Simulation summary

r2SCAN shifted to the HSE06 gap predicts that LaAlH6 in R-3m, #166 has a direct absorption edge (α = 1 μm⁻¹) of 4.04 eV, a theoretical absorption onset energy minus bandgap of 0.68 eV, a direct absorption edge (α = 10 μm⁻¹) of 4.41 eV, a direct absorption coefficient at 589 nm of 0.00 per μm and a limiting efficiency of a 0.5-micrometre-thick solar cell based on the direct absorption spectrum of 0.0 %. r2SCAN shifted to the HSE06 gap + spin-orbit coupling predicts that Pb2ZnF6 in P42/ncm, #138 has an ordinary-ray index of refraction at a wavelength of 589 nm of 1.80 and a RI at 589 nm (along c) of 1.78. r2SCAN gives RhSn2 in I4/mcm an electric field gradient (EFG) Vzz at rhodium nuclei of -2.86 ×10²¹ V/m², an asymmetry parameter of the electric field gradient at Rh of 0.00, an electric field gradient (EFG) Vzz at tin nuclei of -9.08 ×10²¹ V/m² and an asymmetry parameter of the electric field gradient at Sn of 0.82. r2SCAN shifted to the HSE06 gap predicts that In4SnS8 in R3m, #160 has an ordinary-ray index of refraction at a wavelength of 589 nm of 2.74 and a RI at 589 nm (along c) of 2.77. r2SCAN predicts that BaAs2O6 in C2/c, #15 has a valence-band separation Ev1 − Ev2 of 0.28 eV. r2SCAN predicts that Y4AgIn in P4/mmm, #123 has a minimum yttrium–silver bond distance d_min of 3.15 Å and a minimum yttrium–indium bond distance d_min of 3.26 Å. r2SCAN gives Fe2NiPt3 in Cmmm, #65 an average QTAIM charge of Fe of 0.87 e, an average QTAIM charge of Ni of 0.29 e and an average QTAIM charge of Pt of -0.68 e. r2SCAN + spin-orbit coupling gives Mg2AsH in P21/m, #11 a SOC-induced valence-band spin splitting of 0.00 meV, a VB spin-splitting coefficient α of 0.00 eV Å, a spin splitting of the conduction band of 0.00 meV and a conduction-band spin-splitting constant α of 0.00 eV Å. r2SCAN+rVV10 gives CuTeSe4 in P2/c, #13 a heat of formation of 0.0 eV/atom. r2SCAN gives YCuGe in P63/mmc, #194 an unscreened Drude plasma energy of 2.65 eV, an unscreened plasma energy (minimum over polarisation directions) of 1.80 eV, a lowest plasmon energy ħω_pl of 14.72 eV, a negative of the ratio of the real to the imaginary part of the permittivity at 633 nm of 0.40, an opaque-surface solar absorptance α_sol of 47 % and a luminous transmittance of a 10 nm thick film of 37 %. r2SCAN gives ErCo(CN)6 in P63/mmc, #194 a bulk modulus B of 59 GPa. r2SCAN+rVV10 gives Na2ThPuSe4 in P2/m, #10 an abs(m_spin) on Pu (SOC) of 4.97 Bohr magnetons. r2SCAN predicts that Fe4Pt5Ga in P4/mmm, #123 has a largest sphere-integrated spin magnetic moment of 3.30 Bohr magnetons. r2SCAN predicts that Y3Rh2Si4 in C2/m, #12 has a C11 of 166 GPa, a C12 of 92.4 GPa, a C13 of 62.3 GPa, a C22 of 212 GPa, a C23 of 62.4 GPa and a C33 of 239 GPa. r2SCAN gives Sc2Co3Ir in R-3m, #166 a worst-axis resistivity scaling figure of merit ρ0 × λ of 14.0 ×10⁻¹⁶ Ω m² and a spin polarization of the current of 13 %. r2SCAN+rVV10 predicts that K3Sm2DyS6 in C2/m, #12 has a cell volume per atom of 26 Å3/atom.